bare TiN(100) surface, reaction [C6H5N]H* + Y(MeCp)3 → [C6H5N]Y(MeCp)2* + MeCpH (Y(MeCp)3 = tris(methylcyclopentadienyl)yttrium) at a full inhibitor layer of aniline (bound by aniline → C6H6N* + ½ H2; 4.5 per nm²), cell footprint 1.78 nm² / rev-vdW-DF2//r²SCAN+rVV10 (remark: not checked against measurements; from a constrained structure, not a true saddle) / E$_{TS}$ − E(separated reactants): 5.21 eV / surface reaction barrier starting from the adsorbed state: 5.69 eV
wz-CoO(0001) with 5.7 bridging OH nm⁻², as a model of the native oxide on cobalt, MoO2Cl2 adsorbed on a full inhibitor layer of aniline (bound by aniline + OH* → C6H6N* + H2O; 3.6 per nm²), cell footprint 1.40 nm² / optB88-vdW//r²SCAN+rVV10 (remark: not checked against measurements; includes a rearrangement of the surface; this method nearly closes the oxide's gap) / molecular E$_{ads}$, negative for exothermic adsorption: -2.09 eV
amorphous SiO2 with 4.1 OH per nm², reaction O-H* + SiH2I2 → O-SiHI2* + H2 at a full inhibitor layer of (dimethylamino)trimethylsilane (bound by SiMe3(NMe2) + H* → SiC3H9* + C2H7N; 2.8 per nm²), less one molecule per cell,, 1.45 nm² cell / r²SCAN+rVV10 (remark: not checked against measurements; one patch of a glass that a learned potential made; the slab has a lower form) / ΔE, separated reactants → adsorbed products: -0.78 eV / overall reaction energy, separated reactants to separated products: -0.72 eV
amorphous HfO$_{2}$ bearing 6.7 fluorine atoms per square nanometer, tricarbonyl(2,3-dimethylbutadiene)ruthenium adsorbed, 1.19 nm² periodic slab, gas held at 10 Pa / transition-state theory on r²SCAN+rVV10 (remark: not checked against measurements; one patch of a glass that a learned potential made; the slab has a lower form) / log10 of the equilibrium fractional coverage by the intact molecule at 250 °C, ignoring reactions: -4.1
amorphous Si3N4 with 4.3 NH2 and 4.3 NH per nm², carrying the product of N-H* + Ru(dmpd)2 → N-Ru(dmpd)* + Hdmpd, reaction Ru(dmpd)* + H2 → RuH(dmpd)* + H* (with that H on an atom that held the fragment), 1.16 nm² periodic slab, gas held at 10 Pa / transition-state theory on HSE06-D3(BJ)//r²SCAN+rVV10 (remark: not checked against measurements; its edge-sharing tetrahedra may be unusually reactive; one patch of a glass that a learned potential made; the precursor's own reaction is doubtful; the slab has a lower form) / Arrhenius activation energy of the reaction from the adsorbed state at 250 °C: 0.44 eV / decadic logarithm of the rate coefficient in s⁻¹ for reaction out of the adsorbed state at 250 °C: 8.8 / log10(k$_{rev}$/s⁻¹) at 250 °C: 7.1 / lg(r$_{f}$ / s⁻¹) per site, reverse reaction excluded, T = 250 °C: -0.7
bare (111) face of copper, bis(acetylacetonato)dicarbonylruthenium adsorbed on a full inhibitor layer of aniline (bound by aniline → C6H6N* + ½ H2; 5.4 per nm²), cell footprint 1.48 nm² / r²SCAN+rVV10 (remark: not checked against measurements) / molecular E$_{ads}$, negative for exothermic adsorption: -0.53 eV
Si(100)-(2×1), with one Cl on each dimer atom, reaction MoCl5 → MoCl4(Cl)* + Cl* (in which the surface's Si-Cl bond parts, with what it took from the surface in brackets), 1.18 nm² cell, gas at 10 Pa / transition-state theory on rev-vdW-DF2//r²SCAN+rVV10 (remark: this method missed its lab check on sticking probabilities) / Arrhenius activation energy of the reaction from the adsorbed state at 250 °C: 0.72 eV / decadic logarithm of the rate coefficient in s⁻¹ for reaction out of the adsorbed state at 250 °C: 4.1 / log10(k$_{rev}$/s⁻¹) at 250 °C: 4.7 / lg(r$_{f}$ / s⁻¹) per site, reverse reaction excluded, T = 250 °C: -5.9
Ru(0001) with a (2×2) overlayer of 0.25 ML O in hcp hollow sites, reaction Hf(NMe2)4 → Hf(NMe2)3* + NMe2* (Hf(NMe2)4 = tetrakis(dimethylamido)hafnium), cell footprint 1.01 nm² / rev-vdW-DF2//r²SCAN+rVV10 (remark: r2SCAN+rVV10 missed its lab check on barriers; an approximate top, which may be no true saddle; crowded by its periodic images; the saddle may be that of another motion) / surface reaction barrier starting from the adsorbed state: 0.23 eV